Task: estimate the DFT-r2SCAN result for tau-MnAl (space group P4/mmm).
Answer: largest atomic moment 3.16 μB, magnetisation 0.00 T, size of the spin polarisation at Fermi level 0.00 % and lead of parallel spins over the best other order -48 meV per magnetic atom
As measured, MnAl (L1_0, P4/mmm) has a saturation magnetisation of 0.704 T. As measured, MnAl (τ, P4/mmm) has an ordered moment of 1.94 μB (for Mn).

Task: estimate the r2SCAN+rVV10 result for ScHS (space group P-6m2).
Answer: magnetic moment 0.0 μB/atom

Task: estimate the DFT-r2SCAN result for La2WO5 (space group P2/m).
Answer: volume 15 Å³/atom

Q: What does r2SCAN+U give for NaV(SO4)F2 (space group P21/c)?
A: The formation energy is -2.3 eV/atom.

Task: estimate the DFT-r2SCAN result for FeOsO4 (space group Cmmm).
Answer: bulk modulus 213 GPa

Q: What does DFT-r2SCAN give for YZnGaO4 (space group C2)?
A: The magnetic moment is 0.0 μB/atom.

Task: estimate the DFT-r2SCAN result for Co2O(PO4) (space group C2/c).
Answer: largest atomic moment 2.75 μB and magnetisation 0.00 T

Task: estimate the r2SCAN+rVV10 result for Sc2WN4 (space group Imma).
Answer: magnetic moment 0.0 μB/atom

Q: What does DFT-r2SCAN give for Nb6Mn6GeSi5 (space group P-62m)?
A: The magnetic moment is 0.3 μB/atom.

Q: What does DFT-r2SCAN give for AuTaO4 (space group C2/c)?
A: The density is 9.08 g/cm³, the energy above competing phases is 55 meV/atom and the cohesive energy is 5.60 eV/atom.

Q: What does r2SCAN+rVV10 give for ordered Cd0.5Zn0.5GeAsP (space group C2)?
A: The volume is 22 Å³/atom.

Task: estimate the r2SCAN+rVV10 result for Sc2SbTe3 (space group Cm).
Answer: density 5.53 g/cm³, energy above competing phases 24 meV/atom, cohesive energy 4.30 eV/atom and states at Fermi level 0.16 per eV per atom

Q: What does DFT-r2SCAN give for Cu5RuO4 (space group C2/c)?
A: The density is 6.62 g/cm³, the energy above competing phases is 133 meV/atom, the cohesive energy is 4.25 eV/atom and the states at Fermi level is 0.22 per eV per atom.

Q: What does HSE06 fit to orders give for Ba3SrCa4Re8O24 (space group Pmm2) (transition: Néel)?
A: The mean-field Néel temperature by the fit to orders in HSE06 is 1636 K, the Curie-Weiss temperature by the fit to orders in HSE06 is -1817 K, the magnon bandwidth by the fit to orders in HSE06 is 323 meV and the magnon speed by the fit to orders in HSE06 is 99.0 km/s.

Task: estimate the DFT-r2SCAN result for ScTi2Mn (space group F-43m) (spin-unpolarized).
Answer: formation energy 0.3 eV/atom

Q: What does r2SCAN+rVV10 give for Y2TaTe5 (space group P-1)?
A: The largest atomic moment is 0.48 μB, the magnetisation is 0.00 T and the size of the spin polarisation at Fermi level is 0.00 %.